Relaxed structures from a DFT study of S substituting for Ni at the coincidence interface of Si-terminated NiSi2(111) with N-terminated TiN(111)

They can include metastable forms and reference structures, such as a clean host or a free molecule. Learned potentials proposed many of the starting structures, and made any amorphous part.

A slab (N48Ni35SSi72Ti36), relaxed in r2SCAN with the first 45 atoms held:
192
Lattice="9.52 3.2978 0 -7.616 6.5957 0 0 0 37.05" pbc="T T F"
Ti 0.306 1.656 12.431
Ti 2.287 3.661 12.417
Ti -0.454 4.377 12.404
Ti -3.348 4.911 12.533
Ti 3.202 8.759 12.548
Ti -2.504 2.222 12.554
Ti 5.094 3.204 12.62
Ti 4.212 5.913 12.556
Ti 1.45 6.527 12.563
Ti -1.447 7.036 12.591
Ti -4.405 7.54 12.559
Ti 0.417 9.352 12.62
N 1.895 2.041 13.598
N -0.888 2.814 13.59
N 1.159 4.834 13.589
N 6.697 3.858 13.659
N -1.688 5.34 13.724
N 0.177 7.631 13.656
N -2.803 8.081 13.655
N 0.099 0.089 13.759
N -3.789 3.319 13.809
N 3.753 4.257 13.755
N -4.71 5.871 13.808
N 3.059 7.093 13.819
Si -4.98 4.329 14.694
Si 1.004 1.163 14.906
Si -1.187 4.036 14.895
Si 2.369 4.491 14.895
Si 6.536 4.207 15.338
Si 0.58 7.601 15.334
Si -3.011 7.752 15.336
Ni -3.132 3.182 15.876
Ni -4.908 6.486 15.88
Ni 2.627 6.594 15.879
Ni 0.74 3.223 16.095
Ni 8.427 3.162 16.114
Ni 4.562 3.312 16.117
Ni -1.251 6.493 16.138
Si -1.142 2.089 16.631
Si 2.664 2.154 16.641
Si 0.696 5.419 16.644
Si -3.08 5.336 16.718
Si 4.481 5.473 16.72
Si -1.163 8.72 16.693
Si 2.723 8.744 16.725
N 1.996 2.124 6.501
N -0.874 2.677 6.5
N -3.728 3.229 6.518
N 6.744 3.775 6.527
N 3.9 4.328 6.516
N 1.041 4.886 6.5
N -1.82 5.434 6.511
N -4.672 5.974 6.518
N 2.944 7.082 6.52
N 0.085 7.636 6.526
N -2.762 8.175 6.526
N 1.986 9.821 6.516
Ti -1.184 1.029 7.33
Ti 3.578 2.681 7.33
Ti 0.721 3.23 7.297
Ti -2.134 3.782 7.318
Ti -4.992 4.33 7.335
Ti 5.485 4.878 7.342
Ti 2.626 5.426 7.322
Ti -0.233 5.98 7.326
Ti -3.09 6.533 7.337
Ti -5.947 7.078 7.322
Ti 1.67 8.173 7.342
Ti -1.184 8.726 7.361
N 0.393 1.575 8.838
N 2.318 3.772 8.838
N -0.547 4.34 8.835
N 5.162 3.218 8.886
N -3.403 4.881 8.879
N -6.265 5.43 8.883
N 7.048 5.429 8.867
N 4.211 5.973 8.883
N 1.366 6.543 8.866
N -1.489 7.083 8.881
N -4.349 7.61 8.865
N 0.394 9.285 8.885
Ti 1.992 2.112 9.978
Ti -0.881 2.685 9.973
Ti 3.898 4.327 10.013
Ti 1.054 4.89 9.973
Ti -1.818 5.434 9.998
Ti -4.674 5.966 10.036
Ti -7.534 6.525 10.014
Ti 5.785 6.53 10.035
Ti 2.951 7.086 10.043
Ti 6.732 3.783 10.067
Ti 0.102 7.642 10.061
Ti -2.767 8.16 10.06
N 0.719 3.228 11.178
N -2.138 3.797 11.239
N 2.64 5.42 11.249
N -5.958 7.066 11.249
N 3.586 2.629 11.268
N -4.993 4.328 11.297
N 8.289 4.347 11.269
N 5.463 4.866 11.301
N -0.192 6.013 11.258
N -3.068 6.52 11.29
N 1.669 8.198 11.3
N -1.183 8.73 11.346
Si -3.105 3.21 18.186
Si -4.944 6.49 18.19
Si 2.652 6.559 18.19
Si 0.74 3.219 18.309
Si 8.408 3.227 18.322
Si 4.516 3.269 18.324
Si -1.188 6.472 18.338
Ni -1.206 2.136 19.038
Ni 2.653 2.077 19.041
Ni 0.774 5.447 19.037
Ni -1.168 8.723 19.024
Ni -3.091 5.379 19.089
Ni 4.526 5.463 19.087
Ni 2.682 8.724 19.096
Si 0.728 1.037 19.806
Si -1.15 4.324 19.797
Si 2.643 4.306 19.791
Si 6.432 4.329 19.808
Si -3.064 7.597 19.812
Si 0.748 7.631 19.804
Si -4.976 4.326 19.863
Si -1.18 2.127 21.372
Si 2.651 2.104 21.374
Si -3.084 5.405 21.395
Si 0.751 5.418 21.363
Si 4.551 5.444 21.393
Si -1.169 8.719 21.37
Si 2.645 8.723 21.399
Ni 0.723 1.038 22.142
Ni -1.151 4.328 22.119
Ni 2.657 4.303 22.113
Ni 6.446 4.32 22.142
Ni -3.059 7.607 22.143
Ni 0.722 7.613 22.134
Ni -4.984 4.335 22.194
Si -3.052 3.223 22.912
Si 0.734 3.229 22.924
Si 4.568 3.218 22.929
Si 8.348 3.227 22.916
Si -4.997 6.549 22.94
Si 2.629 6.51 22.895
Si -1.171 6.49 22.953
Si -1.157 4.252 24.537
Si 2.67 4.313 24.454
Si -4.997 4.352 24.496
Si 6.525 4.359 24.546
Si -3.07 7.617 24.481
Si 0.704 7.58 24.469
Si 0.652 1.077 24.562
Ni 8.348 3.13 25.183
Ni 4.573 3.211 25.224
Ni -3.11 3.265 25.171
Ni 0.801 3.278 25.2
Ni 2.614 6.505 25.183
Ni -4.986 6.568 25.231
Ni -1.198 6.49 25.267
Si 4.542 5.43 25.933
Si 2.65 2.147 26.04
Si 0.734 5.437 26.041
Si -1.167 8.703 26.033
Si 2.651 8.706 25.969
Si -3.105 5.413 26.052
Ni -1.142 2.099 26.484
Si -3.005 3.191 27.478
Si 0.69 3.238 27.51
Si 8.352 3.211 27.497
Si 4.493 3.235 27.579
Si -4.958 6.525 27.589
Si 2.625 6.506 27.566
Si -1.199 6.554 27.643
Ni 4.57 5.482 28.137
Ni 2.64 8.7 28.209
Ni 2.591 2.145 28.332
Ni 0.718 5.428 28.322
Ni -1.202 8.768 28.313
Ni -3.083 5.369 28.36
Si -1.207 2.038 28.869
Si 2.695 4.383 29.144
Si -3.101 7.63 29.071
Si 0.739 7.658 29.091
Si -1.152 4.418 29.154
Si 0.885 0.933 29.288
Si 6.194 4.277 29.336
Si 4.558 7.564 29.292
Si 4.422 5.374 30.561
Si 2.975 8.855 30.556
S 1.092 7.98 31.197

A slab (N48Ni36Si72Ti36), relaxed in r2SCAN with the first 45 atoms held:
192
Lattice="9.52 3.2978 0 -7.616 6.5957 0 0 0 37.05" pbc="T T F"
Ti 0.306 1.656 12.431
Ti 2.287 3.661 12.417
Ti -0.454 4.377 12.404
Ti -3.348 4.911 12.533
Ti 3.202 8.759 12.548
Ti -2.504 2.222 12.554
Ti 5.094 3.204 12.62
Ti 4.212 5.913 12.556
Ti 1.45 6.527 12.563
Ti -1.447 7.036 12.591
Ti -4.405 7.54 12.559
Ti 0.417 9.352 12.62
N 1.895 2.041 13.598
N -0.888 2.814 13.59
N 1.159 4.834 13.589
N 6.697 3.858 13.659
N -1.688 5.34 13.724
N 0.177 7.631 13.656
N -2.803 8.081 13.655
N 0.099 0.089 13.759
N -3.789 3.319 13.809
N 3.753 4.257 13.755
N -4.71 5.871 13.808
N 3.059 7.093 13.819
Si -4.98 4.329 14.694
Si 1.004 1.163 14.906
Si -1.187 4.036 14.895
Si 2.369 4.491 14.895
Si 6.536 4.207 15.338
Si 0.58 7.601 15.334
Si -3.011 7.752 15.336
Ni -3.132 3.182 15.876
Ni -4.908 6.486 15.88
Ni 2.627 6.594 15.879
Ni 0.74 3.223 16.095
Ni 8.427 3.162 16.114
Ni 4.562 3.312 16.117
Ni -1.251 6.493 16.138
Si -1.142 2.089 16.631
Si 2.664 2.154 16.641
Si 0.696 5.419 16.644
Si -3.08 5.336 16.718
Si 4.481 5.473 16.72
Si -1.163 8.72 16.693
Si 2.723 8.744 16.725
N 1.996 2.124 6.501
N -0.874 2.677 6.5
N -3.728 3.228 6.519
N 6.744 3.774 6.528
N 3.9 4.327 6.516
N 1.041 4.886 6.5
N -1.82 5.434 6.512
N -4.672 5.974 6.518
N 2.944 7.082 6.52
N 0.085 7.636 6.526
N -2.762 8.175 6.526
N 1.986 9.821 6.516
Ti -1.184 1.028 7.331
Ti 3.579 2.681 7.33
Ti 0.72 3.23 7.297
Ti -2.134 3.782 7.318
Ti -4.992 4.329 7.335
Ti 5.485 4.878 7.342
Ti 2.626 5.426 7.322
Ti -0.233 5.98 7.326
Ti -3.09 6.533 7.337
Ti -5.946 7.078 7.322
Ti 1.67 8.173 7.342
Ti -1.183 8.726 7.362
N 0.393 1.575 8.839
N 2.318 3.772 8.839
N -0.547 4.34 8.835
N 5.162 3.218 8.886
N -3.403 4.881 8.879
N -6.265 5.429 8.883
N 7.048 5.429 8.867
N 4.211 5.973 8.883
N 1.366 6.543 8.866
N -1.489 7.082 8.881
N -4.349 7.61 8.866
N 0.394 9.285 8.886
Ti 1.992 2.112 9.978
Ti -0.881 2.685 9.973
Ti 3.898 4.327 10.013
Ti 1.054 4.89 9.973
Ti -1.818 5.434 9.998
Ti -4.673 5.966 10.036
Ti -7.534 6.525 10.014
Ti 5.786 6.53 10.034
Ti 2.951 7.086 10.043
Ti 6.732 3.783 10.066
Ti 0.102 7.642 10.061
Ti -2.767 8.159 10.06
N 0.719 3.228 11.178
N -2.138 3.797 11.239
N 2.64 5.42 11.249
N -5.958 7.066 11.249
N 3.586 2.629 11.268
N -4.992 4.328 11.297
N 8.289 4.347 11.269
N 5.463 4.866 11.301
N -0.192 6.013 11.259
N -3.068 6.52 11.29
N 1.669 8.198 11.3
N -1.183 8.73 11.346
Si -3.106 3.212 18.186
Si -4.943 6.491 18.189
Si 2.649 6.562 18.191
Si 0.736 3.219 18.311
Si 8.405 3.231 18.322
Si 4.514 3.273 18.324
Si -1.187 6.474 18.339
Ni -1.21 2.138 19.043
Ni 2.651 2.077 19.035
Ni 0.772 5.445 19.039
Ni -1.172 8.727 19.02
Ni -3.089 5.381 19.089
Ni 4.522 5.468 19.086
Ni 2.682 8.73 19.09
Si 0.726 1.04 19.807
Si -1.153 4.325 19.806
Si 2.642 4.304 19.79
Si 6.426 4.332 19.811
Si -3.067 7.6 19.81
Si 0.747 7.634 19.793
Si -4.977 4.331 19.861
Si -1.185 2.129 21.379
Si 2.647 2.104 21.369
Si -3.08 5.409 21.398
Si 0.75 5.419 21.367
Si 4.548 5.451 21.392
Si -1.172 8.725 21.367
Si 2.645 8.729 21.394
Ni 0.72 1.04 22.142
Ni -1.149 4.329 22.137
Ni 2.658 4.299 22.109
Ni 6.434 4.325 22.147
Ni -3.061 7.613 22.141
Ni 0.723 7.621 22.112
Ni -4.984 4.345 22.189
Si -3.058 3.228 22.92
Si 0.738 3.227 22.937
Si 4.565 3.218 22.945
Si 8.34 3.231 22.914
Si -1.167 6.502 22.945
Si 2.627 6.511 22.876
Si -4.998 6.558 22.942
Si 0.71 7.596 24.447
Si 2.674 4.308 24.451
Si -4.993 4.36 24.49
Si -3.064 7.623 24.48
Si 0.651 1.083 24.563
Si -1.155 4.248 24.557
Si 6.514 4.364 24.554
Ni 2.618 6.506 25.146
Ni 8.338 3.144 25.18
Ni -3.122 3.272 25.186
Ni 0.813 3.274 25.218
Ni -1.18 6.511 25.25
Ni -4.981 6.581 25.235
Ni 4.569 3.2 25.254
Si 4.534 5.426 25.937
Si 2.644 8.712 25.929
Si -3.085 5.431 26.02
Si 0.738 5.437 26.023
Si 2.645 2.146 26.089
Si -1.159 8.716 26.074
Ni -1.152 2.115 26.49
Si -3.013 3.177 27.5
Si 0.7 3.206 27.538
Si 8.362 3.235 27.498
Si 2.618 6.507 27.501
Si 4.518 3.214 27.623
Si -4.952 6.54 27.585
Si -1.173 6.585 27.615
Ni 2.645 8.697 28.149
Ni 4.536 5.453 28.158
Ni -3.037 5.395 28.299
Ni 0.711 5.418 28.29
Ni 2.594 2.115 28.404
Ni -1.166 8.786 28.386
Si -1.176 2.013 28.89
Si -4.923 4.334 29.093
Si -1.148 4.396 29.114
Si 2.629 4.375 29.124
Si -3.072 7.612 29.089
Si 0.766 7.631 29.115
Si 0.878 0.776 29.387
Si 6.172 4.333 29.377
Ni 1.97 6.164 30.375
Si 2.78 8.381 30.542
Si 4.286 5.69 30.56
